r2SCAN gives the (110) surface plane of Rb6Co2O7 in P2_1/c, No. 14 (remark: may be polar) a surface formation energy of 0.38 J m-2.
r2SCAN+U+rVV10 gives CrMoF7 in P2_1/c, No. 14 a volumetric mass density of 4.20 g cm⁻³ and an energy relative to competing phases of 15 meV/atom.
r2SCAN+rVV10 gives ScNiZn3Bi4 in P3, No. 143 (remark: the magnetic order is undecided) a net magnetic moment μ of 0.01 Bohr magnetons per atom.
r2SCAN+U gives YFeSc2O6 in Pc a maximum atomic magnetic moment μ_max of 3.90 μ_B, a volume magnetization μ0M of 0.00 T and an E(lowest non-FM order) − E(FM) of -178 meV per magnetic atom.
r2SCAN predicts that K2TiTaS4 in P63/mmc has an incompressibility of 69 GPa.
PET-MAD, harmonic, on a structure that the potential relaxed and DFT didn't predicts that Be2GeON2 in P-4m2, No. 115 has a lowest Γ-point optical phonon frequency from a machine-learned potential (negative if imaginary) of 30 cm⁻¹, a ML-potential frequency of the top Gamma-point phonon excluding the LO shift of 963 cm⁻¹, a lowest phonon frequency at cell-doubling wavevectors from a machine-learning potential (negative if imaginary) of 15 cm⁻¹, a MLIP minimum phonon frequency ω_min (negative if imaginary, otherwise 0) of 0 cm⁻¹, an upper limit of the phonon spectrum predicted by an ML potential of 1000 cm⁻¹ and a mean phonon frequency ⟨ω⟩ (MLIP) of 565 cm⁻¹.
r2SCAN gives CsGa3Te8Cl12 in P1 a high-frequency dielectric constant ε∞ (r2SCAN) of 4.44.
r2SCAN+rVV10 predicts that Y3BiO6 in P1, No. 1 has an average volume per atom of 15.3 Å³/atom.
r2SCAN predicts that Ga2AlB3 in C2/m, No. 12 has a formation energy from the elements of 0.05 eV/atom.
r2SCAN+rVV10 predicts that La2Yb2Te5 in Pmc2_1, No. 26 has a formation energy from the elements of -1.85 eV/atom.
r2SCAN gives Mo9Si in I4_1/a, No. 88 an average volume per atom of 15.3 Å³/atom.
r2SCAN predicts that LaCu5Si in C2/m, No. 12 has a volumetric mass density of 7.36 g cm⁻³, an energy relative to competing phases of 60 meV/atom, a cohesive energy of 4.24 eV/atom and a total density of states (TDOS) at EF of 0.41 per eV per atom.